- monoclinic SiIBr2 in C2/m, #12: rev-vdW-DF2 directionally averaged hole effective mass (harmonic mean) 1.908 m_0
- tetragonal Al7PSb6 in I-4m2, #119: GGA-PBEsol (remark: without LO-TO splitting) ω_max(Γ) 370 cm⁻¹
- TiVSi in P4/nmm, on the lattice of HfVSi: r²SCAN mean NN distance 2.617 Å, mean distance between the titanium site and the 5 closest atoms 2.687 Å
- tetragonal ordered Fe3Ga0.5In0.5 in P4/mmm, #123: GGA-PBEsol incompressibility 182 GPa
- tetragonal Pd7Ta in I4/mmm, #139: GGA-PBEsol DOS within ~0.2 eV of EF 0.470 states/eV per atom
- tetragonal Zn4O3S in I-42m, #121, -0.8% uniaxial strain along [110]: HSE electron effective mass 0.21 m_0
- monoclinic ordered Zr0.5Ti0.5Se2 in P2/m, #10, -1% biaxial strain in the (001) plane: vdW-DF-cx DOS within ~0.2 eV of EF 0.207 states/eV per atom
- ordered SnSe0.5Te0.5, nanosheet, -2.4% biaxial strain in its plane: GW (G0W0 from r2SCAN) calculated Eg^dir 0.641 eV
- tetragonal SnRh6Mo in P4/mmm, #123, +1% biaxial strain in the (001) plane: r²SCAN lattice parameter along the a axis 3.913 Å, c 7.712 Å, crystal density 11.70 g/cm3, mean NN distance 2.699 Å, minimum distance from Mo to its nearest neighbors 2.677 Å, longest Mo bond length in the first coordination shell 2.767 Å
- tetragonal SnPt2Ca5 in I4/mcm, #140: WC calculated E_gap 0.00 eV
- monoclinic ordered NbAl0.5Ga0.5 in C2/c, #15: MACE-MPA-0 (machine-learned potential) volume 16.7 Å³/atom
- orthorhombic ordered PtGe1.5Si0.5 in Aem2, #39: GGA-PBEsol DOS within ~0.4 eV of EF 0.294 states/eV per atom
- monoclinic potassium tetrachloroplumbate(II) (K2PbCl4) in C2/m, #12: PBE0 calculated Eg^dir 5.233 eV
- orthorhombic Ni3Ru3Co in Imm2, #44: PET-OMat-S (machine-learned potential) volume 12.2 Å³/atom
- lonsdaleite elemental silicon, +1.5% shear strain between [11-20] and [0001]: sX-LDA (remark: doubtful) electron effective mass 0.26 m_0; vs expt.: unstrained Si (phase not stated): electron mass = 0.19 m_e (smallest effective mass)
- BeCd6Te7 in R3: GLLB-SC directionally averaged hole effective mass (harmonic mean) 0.231 m_0